Calculated properties

* hydroxylated (-111) surface of monoclinic ZrO2 with 4.5 bridging OH groups per nm², surface Zr atom (bonded to 6 O, and to N of the adsorbate; 1.4 Å below the adsorbate-free surface's top heavy atom; one of 2 alike) beside intact adsorbed Zr(NEtMe)4, coverage = 0.75/nm2: PBEsol ΔSCF on r2SCAN+rVV10 geometries (remark: its lab check passed, but had no case like this; its calibration, in a metal, may not carry over; a bond of the surface opens; less sure for a transition metal in a compound) core-level Zr 3d5/2 binding energy (from the vacuum level of the adsorbate-free surface, calibrated to one measured line) 185.69 eV